## clean (110) surface of tungsten, (cyclopentadienyl)tris(dimethylamido)hafnium adsorbed on a full inhibitor layer of aniline (bound by aniline → C6H6N* + ½ H2; 2.7 per nm²), less one molecule per cell,, slab cell with a surface area of 1.48 nm²
r2SCAN+rVV10 results
remark: its electronic state is in doubt
closest C···H contact, C of the molecule to H of an inhibitor: 2.27 Å
height of the precursor's Hf relative to the undisturbed layer's topmost non-H atom: 3.3 Å
net molecular charge in the adsorbed state (Bader partitioning): -0.05 e